First-principles data

LAK run on Ni3Zr2Si4 in No. 64, crystal structure from r2SCAN, cell edges a, c, b in order of increasing length finished: G/A (ballistic) across (111) = 0.405 ×10¹⁵ S/m²
HSE06 on r2SCAN geometries run on amorphous In-Ga-Zn oxide (In:Ga:Zn = 5:1:6), Zn atom (bonded to 4 O; 3.17 Å from the defect) at an O vacancy holding two H (charge +2; as one H on metal and a hydroxyl; the missing O was bonded to 2 In and 1 Ga; nearest metals Ga at 1.7 Å, In at 2.1 Å, Zn at 3.2 Å, In at 3.3 Å and Zn at 3.4 Å) (remark: such values missed their lab check; a learned potential made the glass) finished: ⁶⁷Zn quadrupolar coupling constant C_Q = 27.4 MHz